Computed values

Compound & Case & Theory & Remark & Zero-point vibrational energy correction to the activation energy of diffusion [eV] \\
\hline
single C atom inserted into amorphous W2C & mean value for the set of cells & r²SCAN & not checked against measurements; an unconverged hop may be higher; exchange with the host's own atoms wasn't searched, and may be easier; a learned potential made the glass & -0.03 \\